Simulation summary

Q: What does Boltzmann equation in the hybrid HSE06, with Au's mass set to 45 give for orthorhombic Sc₇Au₂Te₂ in No. 44 (temperature: 300, mass of: Au, mass: 45.0)?
A: The mean relative phonon linewidth at 300 K (BTE, HSE06, one element's mass changed) is 2.22 %, the κ_C/(κ_P + κ_C) at T = 300 K (phonon BTE, HSE06, mass substitution on one element) is 8.31 %, the HSE06-BTE ratio of four-phonon to total scattering for heat-conducting modes at T = 300 K, with the mass of one atomic species altered is 4.5 % and the phonon mean free path at 50% cumulative lattice thermal conductivity at 300 K (BTE, HSE06, one element's mass changed) is 28.0 nm.

Task: estimate the r²SCAN result for tetragonal Li₂BaI₄ in No. 122.
Answer: G-modulus 6 GPa and Young modulus 16 GPa

Q: What does Boltzmann equation in r2SCAN, with Pt's mass set to 24.3 give for orthorhombic MgZnPtO₄ in No. 74 (temperature: 300, mass of: Pt, mass: 24.3)?
A: The κ_l,avg (300 K, BTE, r2SCAN, mass of one element modified) is 23.26 W/m-K, the lattice thermal conductivity along the most conductive direction at 300 K (BTE, r2SCAN, atomic mass of one element changed) is 27.53 W/m-K, the smallest principal component of the lattice thermal conductivity tensor at 300 K from the Boltzmann transport equation with r²SCAN and a modified mass for one element is 20.20 W/m-K, the ratio of κ_ph along the most conductive direction to that along the least conductive at 300 K with one element assigned a different mass (Boltzmann transport, r²SCAN meta-GGA) is 1.36, the isotopically pure average lattice thermal conductivity at 300 K (r2SCAN, BTE, one element's mass changed) is 23.86 W/m-K and the mean phonon Γ/ω at 300 K (r2SCAN BTE, atomic mass of one species altered) is 0.90 %.

Task: estimate the r2SCAN+rVV10 result for the (101̄) facet of monoclinic LiSr₂ReN₄ in No. 11.
Answer: specific surface energy 0.7 J/m^2

Task: estimate the Boltzmann equation in r2SCAN result for ilmenite-type CuVO₃ in No. 148.
Answer: wave-like tunneling fraction of the lattice thermal conductivity at 300 K from the Boltzmann transport equation with r2SCAN 12.71 %, r2SCAN Boltzmann-transport lattice thermal conductivity anisotropy (highest/lowest direction) at 300 K 1.71, lowest directional κ_L at 300 K (r2SCAN, phonon BTE) 2.76 W/m-K, mean relative phonon linewidth at 300 K (BTE, r2SCAN) 3.83 % and average lattice thermal conductivity at 300 K from the Boltzmann transport equation with r2SCAN 4.07 W/m-K

Q: What does r²SCAN give for the (101) surface of Hf5ZrN5 in C2/m?
A: The specific surface energy is 1.7 J/m^2.

Task: estimate the r2SCAN, for the best-conducting or the mean polarisation result for tetragonal ZrInAl in No. 141 (remark: above a zero of ε1 at 0.96 eV that is too damped to count).
Answer: lowest plasmon energy for the electric field along the most conductive direction or averaged over directions 14.48 eV

Task: estimate the r²SCAN result for orthorhombic Er₉Fe₁₀Ge₁₀ in No. 71.
Answer: crystallographic density D_x 9.09 g/cm3, E_compound − E_competing phases 47 meV atom⁻¹ and DOS at the Fermi level 0.49 per eV per atom

Task: estimate the r2SCAN+rVV10 result for the (112̄3) facet of Ni2In-type CaF₂ in No. 194.
Answer: specific surface energy 0.4 J/m^2
Measurements on CaF2 (Fm-3m) find a surface energy of 0.45 J/m² (experimental).

Task: estimate the r²SCAN result for monoclinic Cu₂MgGeTe₃S in No. 8 (gap: G0W0, wavelength: 589, thickness: 30).
Answer: computed Kane parameter E_p for the transition across the lowest direct bandgap 0.85 eV

Task: estimate the r2SCAN0 result for orthorhombic BaDy₂O₄ in No. 62 (remark: 4f levels left out).
Answer: computed band gap 5.8 eV

Q: What does r2SCAN+rVV10 give for orthorhombic MgCd₂S₃ in No. 44?
A: The G-modulus is 17 GPa and the Young modulus is 48 GPa.

Task: estimate the r²SCAN result for MnFe5Ge3 in P-31m.
Answer: volume per atom 13 Å^3/atom

Q: What does r²SCAN give for orthorhombic HfRhGe in No. 62?
A: The heat of formation is -0.9 eV per atom.

Q: What does the bands' velocities (r2SCAN, with PBEsol's spin-orbit correction) give for rhombohedral ScHfN₂ in No. 166 (spin-orbit: if heavy)?
A: The unscreened plasma frequency ω_p from the r²SCAN functional is 6.74 eV.

Q: What does Boltzmann equation in r2SCAN give for triclinic ErMoO₄Br in No. 2?
A: The wave-like tunneling fraction of the lattice thermal conductivity at 300 K from the Boltzmann transport equation with r2SCAN is 22.98 %, the r2SCAN Boltzmann-transport lattice thermal conductivity anisotropy (highest/lowest direction) at 300 K is 1.69, the lowest directional κ_L at 300 K (r2SCAN, phonon BTE) is 0.96 W/m-K, the mean relative phonon linewidth at 300 K (BTE, r2SCAN) is 3.18 % and the κ_l,avg at T = 300 K (r²SCAN) is 1.28 W/m-K.

Q: What does Boltzmann equation in r2SCAN+U, with V's mass set to 31 give for orthorhombic CrVO4 in Cmcm (temperature: 300, grain: 50, mass of: V, mass: 31.0)?
A: The mean fractional linewidth ⟨Γ/ω⟩ at T = 300 K from the phonon BTE (r2SCAN+U, one element assigned a different mass) is 0.59 %, the κ_C/(κ_P + κ_C) at T = 300 K (phonon BTE, r2SCAN+U, mass substitution on one element) is 0.80 %, the 4ph share of the total scattering rate of heat-carrying phonons at 300 K (r2SCAN+U phonon BTE, mass substitution on one element) is 3.4 % and the phonon MFP at 50% κ_L accumulation at 300 K from the r2SCAN+U BTE with the atomic mass of one element modified is 72.7 nm.

Task: estimate the Boltzmann equation in r2SCAN result for monoclinic CuMnGaS₃ in No. 8 (temperature: 600).
Answer: mean relative phonon linewidth at 600 K (BTE, r2SCAN) 5.80 %

Task: estimate the r²SCAN result for the (213̄1) facet of hexagonal ThRhGa in No. 189.
Answer: specific surface energy 1.4 J/m^2

Q: What does BSE on r2SCAN give for orthorhombic S?
A: The S K-edge linear dichroism is 0.83 Mb and the redshift of the first sulfur K-edge peak from the conduction band onset by the Bethe-Salpeter equation is 2.0 eV.

Task: estimate the r2SCAN+rVV10 result for the (112) facet of pseudowollastonite (CaSiO₃) in No. 15.
Answer: ionization energy 6.3 eV

Task: estimate the r2SCAN, from the optical spectrum result for Ni6AlSi in P4/mmm.
Answer: plasma frequency ω_p of the free electrons 2.91 eV

Q: What does HSE06 with spin-orbit coupling where it matters, averaged at 300 K, over all directions give for rhombohedral InGeS in No. 166?
A: The average effective mass of holes with the HSE06 hybrid functional is 0.32 mₑ.

Task: estimate the r2SCAN, of the electrons alone, at long wavelengths result for orthorhombic SiAs₂ in No. 55.
Answer: n 3.202 and birefringence Δn 0.458